DFT results

A 2D form of ordered AuBr$_{0.5}$I$_{0.5}$ (P4$_2$cm) (4 layers) was studied in TASK (remark: doubtful), where its VBM depth below vacuum equals 3.05 eV.

Within HSE06, the (100) facet of Rb$_2$PdH$_4$ (I4/mmm) (15.0 Å film) is found to have a VBM depth below vacuum of 5.40 eV.

Within HSE12s, the (11-20) surface of In2Al2NP3 (P3m1) (9.6 Å film) is found to have a VBM depth below vacuum of 5.69 eV.

A 2D form of palladium phosphide sulfide (Pbcn) (2 layers) was studied in HSE06+D3, where its VBM depth below vacuum equals 6.35 eV.

Within SCAN+rVV10, the (100) facet of Ga$_3$NP$_2$ (I-4m2) (7.3 Å film) is found to have a VBM depth below vacuum of 5.24 eV.

The (010) surface of Mg6S5Se (C2/m) (11.1 Å film) was studied in LDA, where its VBM depth below vacuum equals 5.40 eV.

The (100) facet of ordered In$_2$S$_{1.5}$Se$_{1.5}$ (C2) (4.9 Å film) was studied in HSEsol, where its VBM depth below vacuum equals 6.58 eV.

A 2D form of HgB$_2$C$_8$N$_8$ (P-3m1) (1 layer) was studied in LDA, where its VBM depth below vacuum equals 9.62 eV.

A 2D form of ordered Sn$_{0.5}$Ge$_{0.5}$S$_{0.5}$Te$_{0.5}$ (Pm) (2 layers) was studied in r2SCAN (remark: doubtful), where its VBM depth below vacuum equals 5.06 eV.

A 2D form of PtSSe (P-3m1) (3 layers) was studied in r2SCAN+D3(BJ) (remark: doubtful), where its VBM depth below vacuum equals 5.05 eV.

The (101) surface of Cs2TeI4 (I4/mmm) (12.9 Å film) was studied in TASK, where its VBM depth below vacuum equals 5.14 eV.

The (10-11) surface of BaTa2O6 (P-31m) (10.7 Å film) was studied in AM05, where its VBM depth below vacuum equals 6.64 eV.